DFT results

SrAg₆Zn₆ [C2/m, #12], neutral Ag interstitial, supercell of 26 atoms
functional: HISS
density of states within about 0.4 eV of the Fermi level: 0.248 states/eV per atom

RbKMn₂F₆ [I4̄2m, #121]
functional: PBEsol+DMFT
remark: not the ground state
largest lasting moment of a d shell in the paramagnet: 4.909 μB
largest instantaneous moment of a d shell: 4.918 μB

KRhTe₂ [R3̄m, #166], Pb atom occupying a Rh lattice site, 1 in every 7 substituted
functional: MVS
remark: doubtful
calculated widest gap near the Fermi level: 0.461 eV

HfZr₇N₈O₄ [Imm2, #44]
functional: PBEsol
remark: doubtful: it relaxed to a cell whose proportions differ from the given one's by over 8%
longitudinal speed of sound in a polycrystal: 6.671 km/s
transverse speed of sound in a polycrystal: 2.886 km/s
elastic Debye temperature: 374.0 K

NbSi [P213], neutral H interstitial, 32-atom cell, Si-rich
functional: PET-OMAD-S (machine-learned potential)
formation energy: -0.24 eV

Hf₃ZrS₈ [R3̄m, #166], 2D sheet, 1L
functional: rev-vdW-DF2
cleavage energy: 0.28 J/m2

Ag4SiSe4 [Cm], (010) surface, 13.2 Å film
functional: r2SCAN+D3(BJ)
remark: doubtful: it includes the strain energy of another functional's geometry
surface energy: 0.44 J/m2

Sc7NiCl12 [R-3], neutral Sc interstitial, 40-atom cell
functional: r2SCAN
largest spin moment on one atom: 0.579 μB

Ba2EuTaO6 [I4/m], S substituting for O (6-fold site), 1 in 18
functional: r2SCAN
spin polarisation near the Fermi level: 99.26 %
net spin moment of the cell: 18 μB

Rb₂SrZn₂SeS₃ [Cm, #8]
functional: MACE-MPA-0 (machine-learned potential)
shear modulus (Hill average): 13.47 GPa
Young's modulus (Hill average): 34.24 GPa
highest zone-centre vibration of the computed cell: 280.3 cm⁻¹
energy of mixing from Rb2SrZn2S4 and Rb2SrZn2Se4 in the C2/m structure: -0.856 meV/atom
Poisson's ratio (Hill average): 0.271
longitudinal speed of sound in a polycrystal: 3.411 km/s

GaAlSe₃, 2D sheet
functional: r2SCAN
electron affinity: 4.33 eV

B2 PdCu, Ti atom occupying a Pd lattice site, 1 in every 16 substituted
functional: SevenNet-0 (machine-learned potential)
substitution energy: -1.16 eV

KCrOsO₆(112̄0) surface [P312, #149], 10.2-Å-thick slab
functional: PBEsol
remark: not the ground state
surface energy: 0.07 J/m2

KNaSmNbO₅ [P4/nmm, #129], neutral Na monovacancy, vs. pure elements, 36 atoms/cell
functional: MACE-MPA-0 (machine-learned potential)
formation energy: 2.60 eV

YScIn₂N₄ [I4/mmm, #139], neutral F interstitial defect, vs. pure elements, 32 atoms/cell
functional: r2SCAN
formation energy: -0.34 eV

FeIr₂Ni₈ [C2/m, #12]
functional: HISS
density of states within about 0.4 eV of the Fermi level: 0.299 states/eV per atom
spin polarisation near the Fermi level: -25.95 %
largest spin moment on one atom: 3.495 μB

CaY₂Au₂CuIn₃ [Cm, #8]
functional: SOGGA11
density of states within about 0.4 eV of the Fermi level: 0.465 states/eV per atom

MgZrTiO₅ [Cm, #8], neutral Ti antisite on the Zr site (site 1 of 2), vs. pure elements, 48 atoms/cell
functional: r2SCAN
formation energy: 0.75 eV

TiPt₄Se₅Te₅ [P3m1, #156]
functional: rVV10
density of states within about 0.4 eV of the Fermi level: 0.458 states/eV per atom
spin polarisation near the Fermi level: 9.00 %
largest spin moment on one atom: 0.203 μB

Pt5PdZn4 [P4/mmm]
functional: r2SCAN
density of states within about 0.2 eV of the Fermi level: 0.380 states/eV per atom

ZrPtAl [P6̄2c, #190], neutral Xe interstitial defect, supercell of 36 atoms
functional: r2SCAN
largest shift of a host atom: 1.257 Å

Cu₄GaTe₅ [Cm, #8], neutral Te monovacancy (site 3 of 5), supercell of 30 atoms
functional: LDA
density of states within about 0.4 eV of the Fermi level: 0.573 states/eV per atom

Mn₈Co₁₀NiPd [I4/mmm, #139]
functional: BEEF-vdW
density of states within about 0.4 eV of the Fermi level: 1.075 states/eV per atom
spin polarisation near the Fermi level: 27.60 %
largest spin moment on one atom: 2.794 μB

ZrPtS₃Se [P3m1, #156], neutral Zr antisite on the Pt site, vs. pure elements, 24 atoms/cell
functional: LDA
remark: doubtful: it includes the strain energy of another functional's geometry
formation energy: -2.82 eV